r²SCAN predicts that Mg2Zn3Al [R-3m] has a cell length a of 5.208 angstrom, a lattice parameter c of 12.77 angstrom, a crystal density of 4.513 g/cm3, an avg. NN distance rNN of 2.754 angstrom, a minimum first-shell distance around Zn of 2.604 angstrom and a longest Zn–X distance (X = first-shell neighbor) of 2.606 angstrom.
revM11 gives Sn4O2F2IBr [Cmm2] a theoretical E_gap of 7.0 eV.